Computed values

[r2SCAN+rVV10] m-HfO2(-111) surface, adsorbate-free, reaction AlCl3 → AlCl2* + Cl* (dissociative adsorption), 1.31 nm² cell (remark: the saddle covers only a later part of the step; so low a frequency is only rough): lower bound on the transition state's imaginary frequency = 62 cm-1
[ωB97M(2) with measured sublimation enthalpies] overall reaction RhF6(g) + (3/2) Al(CH3)3(g) → Rh(s) + (3/4) Al(CH3)2F(g) + (3/4) AlF3(g) + 3 CH3F(g) (remark: the same calculation in ωB97M-V missed its lab check): reaction enthalpy at 298 K = -12.00 eV
[optB86b-vdW on r2SCAN geometries] VN (space group P-6m2), vacancy-mediated migration of iridium, on V's site, paired with a vacancy of V, rich limits set by the pure elements or spontaneous vacancies, ignoring other compounds (remark: the same calculation in r2SCAN missed its lab check; diffusion in real samples may be far faster): activation energy of diffusion with equilibrium vacancies (V-rich) = 6.97 eV, activation energy of diffusion with equilibrium vacancies (N-rich) = 4.23 eV
[r²SCAN] amorphous In-Ga-Zn-O (In:Ga:Zn = 1:3:6), In atom (neighbours O at 2.04, 2.08, 2.17, 2.20 and 2.25 Å; nearest metal Ga at 3.11 Å; 2.75 Å from the defect) at an O vacancy holding one H (charge 0; as H on metal; the missing O was bonded to 1 In, 2 Ga and 1 Zn; nearest metals Zn at 1.7 Å, Ga at 1.9 Å, Ga at 2.3 Å, In at 2.7 Å and Ga at 3.2 Å) (remark: not checked against measurements; a learned potential made the glass; it may ionize in a larger cell; this method's Ga and In couplings were 30 to 70% too small in two measured radicals; the isotropic part lacks core polarization; this form is never the stable one in HSE06): isotropic ¹¹⁵In hyperfine coupling = 202 MHz, principal ¹¹⁵In hyperfine value (smallest in size) = 200 MHz, principal ¹¹⁵In hyperfine value (middle in size) = 201 MHz, principal ¹¹⁵In hyperfine value (largest in size) = 204 MHz
[LAK with a full core hole on r2SCAN geometries] amorphous In-Ga-Zn oxide (In:Ga:Zn = 2:1:3), O atom (neighbours Zn at 2.05 Å (which has 4 O), Zn at 2.06 Å (4 O), In at 2.14 Å (6 O), In at 2.16 Å (6 O)), defect-free, quenched sample 4, 1 eV broadening, energy scale calibrated to ZnO's measured peak (remark: such values missed their lab check; a learned potential made the glass): onset of the O K-edge absorption (where the cross-section reaches 0.25 Mb) = 531.88 eV, centroid of the O K-edge absorption (over 528 to 548 eV) = 538.30 eV, peak energy of the O K-edge absorption (1st of 3 peaks) = 533.8 eV, peak energy of the O K-edge absorption (2nd of 3 peaks) = 537.6 eV, peak energy of the O K-edge absorption (3rd of 3 peaks) = 541.4 eV
[RPBE//r2SCAN+rVV10] ZrN(100) surface carrying 14.3 adsorbed bromine atoms per nm², with no adsorbates beforehand, reaction Br(g) → Br(surface), 0.84 nm² cell (remark: not checked against measurements; a rebuilt layer, which a real surface needn't reach; its electronic state is in doubt): mean reaction energy (from zero up to this coverage) = -2.54 eV
[HSE06] GaAs, tungsten in an interstitial position (W_{i}), charge +3, spin 3/2, about Td symmetry, nucleus: As with 4 Ga at 2.44 to 2.45 Å, 8.52 Å from the atom with the most spin, mean of 12 alike (remark: the isotropic part lacks core polarization; in a test radical the isotropic part was over 25% off the all-electron value): principal ⁷⁵As hyperfine value (smallest in size) = 0.73 MHz, principal ⁷⁵As hyperfine value (middle in size) = 0.73 MHz, principal ⁷⁵As hyperfine value (largest in size) = 1.38 MHz
[r²SCAN] corundum (Al2O3), substitutional zirconium on the aluminum site (Zr_{Al}), net spin 1 μB at charge 0 and 2 μB at charge -1 (remark: from an extrapolated curve; such values missed their lab check): relaxation energy (charge -1, from the geometry of charge 0) = 1.13 eV, Huang Rhys factor (charge -1, from the geometry of charge 0) = 15